With r²SCAN+D4, we obtain for C18H4Cl4As4S4 (P-1) (+3% uniaxial strain along [001], other dimensions held) (remark: doubtful) a harmonic average of the effective mass of holes over crystal directions of 3.064 m0. Calculations on orthorhombic WV2C (Cmcm) (uniaxial ε_[100] = +3%, ε_⊥ = 0) with DFT (r2SCAN) yield a theoretical bandgap energy of 0.00 eV. With MACE-MPA-0 (machine-learned potential), we obtain for trigonal AgAuNiSn (P3m1) an elastic stiffness coefficient c11 of 69.44 GPa, an elastic stiffness coefficient c12 of 69.45 GPa, an elastic stiffness coefficient c13 of 89.74 GPa, an elastic stiffness coefficient c33 of 141.0 GPa and an elastic stiffness coefficient c44 of 33.24 GPa. Calculations on rhombohedral HfO3 (R-3m) with DFT (PBEsol) yield a ΔE_f of -1.91 eV atom⁻¹. Calculations on tetragonal Mn4NiGa5 (P4/mmm) with v2-sregTM yield a net magnetic moment μ of 1.02 μ_B/atom. With vdW-DF, we obtain for tetragonal Sc3HfAg4 (P4/mmm) an atomic volume of 20.7 A^3/atom. Calculations on Zn4S3Se (P3m1) with DFT (PBEsol) yield an atomic volume of 20.0 A^3/atom. With DFT (PBEsol), we obtain for MnFe2Al4 (R-3m) (at 5 GPa) (remark: doubtful) a density of electronic states g(E) within roughly 0.4 eV on either side of the Fermi level of 0.436 states/eV per atom and a largest single-site spin moment (m_max) of 2.743 μB. With PET-OMat-S (machine-learned potential), we obtain for Rh7Cd (Fm-3m) a longitudinal acoustic velocity (polycrystalline average) of 5.500 km s⁻¹, a transverse sound velocity v_t of the polycrystalline aggregate of 3.058 km s⁻¹ and a θ_D from elastic constants of 414.1 K. Calculations on rhombohedral ordered Cd0.6Hg0.4S0.2Se0.8 (R3m) (-1% axial strain in the [0001] direction) with DFT (PBEsol) yield an atomic volume of 27.7 A^3/atom. With optB88-vdW, we obtain for orthorhombic LaHfNO2 (Imma) (at 2.5 gigapascals) (remark: doubtful: it includes the strain energy of another functional's geometry) an enthalpy difference with respect to the Pmma structure of -60.55 meV/atom. Calculations on cubic double perovskite Ba2BiTaO6 with HSE06+BSE yield a RI at 589 nm (incl. excitons) of 2.389. Calculations on orthorhombic W2Ru5Ir (Amm2) with HSEsol+SOC yield a density of electronic states g(E) within roughly 0.2 eV on either side of the Fermi level of 0.595 states/eV per atom. Calculations on Zr2MoGe2 (P4/mbm) (+3% biaxial strain in the (100) plane) with PBEsol+DMFT yield a maximum long-time d-shell magnetic moment in the paramagnetic phase of 0.069 μB, an instantaneous d-shell moment (maximum over sites) of 1.743 μB and a mass enhancement factor of 1.061. With DFT (r2SCAN), we obtain for Cr5NiTe8 (P2/m) an atomic volume of 24.4 A^3/atom. When unstrained Np (β, P4/nmm) is measured, the band gap is 0 eV (metallic, no gap). Calculations on tetragonal neptunium (Np) (P4/nmm) (+2% biaxial strain parallel to (001)) with hybrid DFT (HSE06) yield a theoretical bandgap energy of 0.00 eV. With DFT (LDA), we obtain for cubic ordered Cd0.75Zn0.25Se (P-43m) (constrained to the Cd3ZnS4 lattice) an effective mass of electrons of 0.07 m0. With DFT (PBEsol), we obtain for CsCl-type cobalt monosilicide (Pm-3m) (+1.6% axial strain in the [001] direction) a theoretical bandgap energy of 0.00 eV. Calculations on orthorhombic Sn2Pb3Si3 (Amm2) with SCAN+rVV10 yield an atomic volume of 30.4 A^3/atom. In the lab, Cs2SiF6 (Fm-3m) shows a formation enthalpy of -2801 kJ/mol (298 K). Calculations on Cs2SiF6 (Fm-3m) with DFT (LDA) yield a ΔE_f of -3.39 eV atom⁻¹. With DFT (PBEsol), we obtain for LiNO3 (R-3c) (+1.5% uniaxial strain along [1-100]) a mean lateral strain ε_lat of -0.319 %. With MS1, we obtain for trigonal CuPdAu7 (P-31m) a density of electronic states g(E) within roughly 0.4 eV on either side of the Fermi level of 0.363 states/eV per atom. With DFT (r2SCAN), we obtain for orthorhombic Yb3Ag2HgGe3 (Ima2) (remark: doubtful: the average over energy may be far from the value at the Fermi level itself, and can even change the other way) a density of electronic states g(E) within roughly 0.4 eV on either side of the Fermi level of 4.432 states/eV per atom. With DFT (PBEsol), we obtain for monoclinic Ru3CoCu6Al2 (Cm) a unit cell dimension a of 13.35 Å, a b lattice parameter of 3.967 Å, a c lattice constant of 6.250 Å, a density ρ of 9.021 g/cm3, an average nearest-neighbor distance of 2.469 Å and an angle between the a and c axes of the conventional cell of 117.5 deg.